DFT results

Task: estimate the DFT-LDA result for WRhPtPd (P4mm).
Answer: average DOS within approximately ±0.4 eV of the Fermi level 0.818 states/eV per atom

Q: What does OFR2 give for Cr₂Pt₃Cu (P4/mmm) (remark: doubtful: it includes the strain energy of another functional's geometry)?
A: The E_form is -0.17 eV atom⁻¹.

Q: What does r2SCAN+SOC give for Sc₂TaC₂ (C2/c) (under biaxial strain of -3% in the (001) plane, other dimensions fixed)?
A: The average DOS within approximately ±0.2 eV of the Fermi level is 0.328 states/eV per atom, the strain energy is 32.16 meV/atom and the average in-plane normal stress (+ tensile, − compressive) is -12.68 GPa.

Q: What does DFT (PBEsol) give for gadolinium orthovanadate (P2/c) (in the GdTaO₄ lattice) (remark: doubtful)?
A: The hole effective mass mh* harmonically averaged over directions is 1.624 m0.